Computed values

When an H atom (neighbours Zn at 1.72 Å (which has 3 O), Zn at 1.81 Å (4 O); nearest O at 2.46 and 2.49 Å; H at 2.21 Å) with the most spin in its sphere at an O vacancy holding two H (charge +1; as two H on metals; the missing O was bonded to 1 Ga and 3 Zn; nearest metals Zn at 1.8 Å, Zn at 1.9 Å, Zn at 2.6 Å, Ga at 3.1 Å and In at 3.4 Å) in glassy InGaZnO₄ is calculated with r2SCAN meta-GGA (remark: a learned potential made the glass; the structure isn't a minimum in HSE06; this form is never the stable one in HSE06), the spin-up minus spin-down s-electron count in the atomic PAW sphere is 0.184 electrons.